[r2SCAN] N at the coincidence interface of Ru(0001) with Ti(0001), one solute atom per 1.01 nm², matched at 16:13 surface cells, rotated by 13.9°, Ti strained by 2.2% and 2.2% (remark: not checked against measurements; an idealized interface, with no sites tried inside the Ti; the conductor would break within itself first): free-surface segregation energy from an interstitial site in bulk Ru (negative if bound) (solute on the Ti fracture surface) = -5.04 eV
[r2SCAN] In-Ga-O in the amorphous phase (In:Ga at. ratio 3:1), O atom (bonded to 4 In; 3.09 Å from the defect) at an O vacancy holding one H (charge +1; as H on metal; the missing O was bonded to 2 In and 2 Ga; nearest metals Ga at 2.0 Å, In at 2.1 Å, Ga at 2.3 Å, In at 2.7 Å and Ga at 3.3 Å) (remark: such values missed their lab check; a learned potential made the glass; the sign means little, as η is near 1): quadrupole coupling C_Q of ¹⁷O = 1.42 MHz, field-gradient asymmetry η = 0.95
[transition-state theory on optB88-vdW//r2SCAN+rVV10] bare TiN(100), reaction [C4H7O]* + Ru(EtCp)(dmpd) → dmpd* + [C4H7O]Ru(EtCp)* (Ru(EtCp)(dmpd) = (2,4-dimethylpentadienyl)(ethylcyclopentadienyl)ruthenium) at a full inhibitor layer of butanal (bound by butanal → C4H7O* + ½ H2; 5.6 per nm²), 1.78 nm² cell, gas at 10 Pa (remark: not checked against measurements; from a constrained structure, not a true saddle; the final products' energy is unknown; with estimated vibrations): log10 of the net rate per site in s⁻¹, ignoring competing reactions (150 °C) = -65.9, log10 of the net rate per site in s⁻¹, ignoring competing reactions (250 °C) = -53.6, log10 of the net rate per site in s⁻¹, ignoring competing reactions (350 °C) = -45.2
[ωB97M-V//ωB97X-D3(BJ)] reaction AsO(g) → As(g) + O(g) (remark: not checked against measurements): bond dissociation energy at 0 K = 4.85 eV